DFT results

Formula; Space group; Functional; Result
BaCO3; C2/c; r2SCAN; "rms displacement at 298 K (Ba, a) 0.109 Å; rms displacement at 298 K (Ba, b) 0.100 Å; rms displacement at 298 K (Ba, c) 0.107 Å; rms displacement at 298 K (C, a) 0.108 Å; rms displacement at 298 K (C, b) 0.113 Å; rms displacement at 298 K (C, c) 0.112 Å"
Cu2ZnGeSe2S2; Pmn2_1; r2SCAN; "rms displacement at 298 K (S, a) 0.098 Å; rms displacement at 298 K (S, b) 0.094 Å; rms displacement at 298 K (S, c) 0.089 Å"